L12 PtNi3 in Pm-3m, no. 221, biaxial ε∥ = +1%, (111) plane
functional: r2SCAN
DOS within ~0.2 eV of EF: 1.193 states/eV per atom
average vF: 3.017 10⁵ m/s
spin polarization near EF: -74.52 %
maximum local spin moment: 0.923 Bohr magnetons

La-Pt-Au compound LaPtAu2 in C2/c, no. 15, +1.6% uniaxial deformation along [100]
functional: vdW-DF3-opt1
DOS within ~0.2 eV of EF: 0.424 states/eV per atom

GeTe in Pmma, no. 51
functional: r2SCAN+D3(BJ)
DOS within ~0.2 eV of EF: 0.211 states/eV per atom
average vF: 4.557 10⁵ m/s

strontium platinum antimonide (Sr2Pt3Sb4) in P-4m2, no. 115
functional: WC
DOS within ~0.2 eV of EF: 0.431 states/eV per atom

Ti-Nb-Pd compound TiNbPd4 in C2/m, no. 12, using the TiVPd4 cell parameters
functional: HLE17
DOS within ~0.2 eV of EF: 0.766 states/eV per atom

Sn2GePb in I-42d
functional: LDA
DOS within ~0.2 eV of EF: 0.105 states/eV per atom

Ta2Nb2SiC2 in R3m
functional: MS2
DOS within ~0.2 eV of EF: 0.608 states/eV per atom

Zr-Fe-Bi compound Zr6FeBi2 in P-62m, no. 189
functional: PBEsol
DOS within ~0.2 eV of EF: 1.001 states/eV per atom

Eu-Mg-La compound EuMg2La in Fm-3m, no. 225
functional: PBEsol
DOS within ~0.2 eV of EF: 1.588 states/eV per atom
average vF: 2.057 10⁵ m/s
spin polarization near EF: 35.89 %
maximum local spin moment: 6.605 Bohr magnetons

indium selenide (InSe) in I4/mmm, no. 139
functional: LDA
DOS within ~0.2 eV of EF: 0.166 states/eV per atom
average vF: 5.334 10⁵ m/s

scandium telluride (ScTe) in P6_3/mmc, no. 194, +1.5% biaxial (10-10) strain at constant perpendicular cell length
functional: SCAN+rVV10
DOS within ~0.2 eV of EF: 0.608 states/eV per atom
E_strained − E_unstrained: 4.320 meV atom⁻¹
avg. in-plane stress (+ = tension): 2.239 GPa

bismuth hafnium nitride (BiHf5N4) in C2/m, no. 12
functional: r2SCAN
DOS within ~0.2 eV of EF: 0.402 states/eV per atom

Ta-Pd compound TaPd7 in C2/m, no. 12
functional: WC
DOS within ~0.2 eV of EF: 0.673 states/eV per atom

Mn2SiGe in P2_1, no. 4, biaxial ε∥ = -1.6%, (001) plane
functional: HSE06
DOS within ~0.2 eV of EF: 0.290 states/eV per atom
spin polarization near EF: -13.27 %
maximum local spin moment: 2.676 Bohr magnetons

Sr-Ir-Pt-In compound Sr2IrPt3In4 in P-4m2, no. 115
functional: PBEsol
DOS within ~0.2 eV of EF: 0.492 states/eV per atom

Dy-Ir-Al compound DyIrAl2 in Cmcm, no. 63
functional: r2SCAN
remark: not the ground state
DOS within ~0.2 eV of EF: 0.995 states/eV per atom
spin polarization near EF: -43.70 %
maximum local spin moment: 4.801 Bohr magnetons

AgInSeTe in R3m, no. 160, biaxial ε∥ = -2.4%, (0001) plane
functional: r2SCAN
DOS within ~0.2 eV of EF: 0.251 states/eV per atom
E_strained − E_unstrained: 8.446 meV atom⁻¹
avg. in-plane stress (+ = tension): -1.725 GPa

ruthenium zirconium niobium nitride (RuZrNbN2) in R3m, no. 160, -3% uniaxial deformation along [0001]
functional: PBEsol
DOS within ~0.2 eV of EF: 0.635 states/eV per atom
E_strained − E_unstrained: 12.24 meV atom⁻¹
uniaxial stress σ (positive in tension): -10.17 GPa

hexagonal Sb2Te in P-3m1, +4.5% shear strain between [11-20] and [1-100]
functional: r2SCAN-L
DOS within ~0.2 eV of EF: 0.092 states/eV per atom

palladium cobalt nickel silicide (PdCoNiSi6) in Imm2, no. 44
functional: r2SCAN+rVV10
DOS within ~0.2 eV of EF: 0.140 states/eV per atom

iridium germanide (Ir2Ge3) in C2/c, no. 15
functional: PBEsol
DOS within ~0.2 eV of EF: 0.244 states/eV per atom

Ti-W-Al compound TiWAl6 in C2/m, no. 12
functional: LAK
DOS within ~0.2 eV of EF: 0.177 states/eV per atom

Sn2Ge2As3P in C2, no. 5
functional: r2SCAN
DOS within ~0.2 eV of EF: 0.251 states/eV per atom

samarium lithium oxide (SmLiO2) in R-3m, no. 166
functional: PBEsol
DOS within ~0.2 eV of EF: 1.573 states/eV per atom
average vF: 0.527 10⁵ m/s
spin polarization near EF: 100 %
maximum local spin moment: 5.014 Bohr magnetons